First-principles data

Crystal	Space group	Functional	Shear modulus (VRH average) [GPa]	VRH Young's modulus [GPa]	C<sub>11</sub> [GPa]	C<sub>12</sub> [GPa]	C<sub>44</sub> [GPa]	ν (Hill average)	lab value
γ-copper monobromide	F-43m	MACE-MPA-0 (machine-learned potential)	11.91	32.39	48.59	33.60	16.23	0.360	C11 43.5 GPa, C12 34.9 GPa, C44 14.7 GPa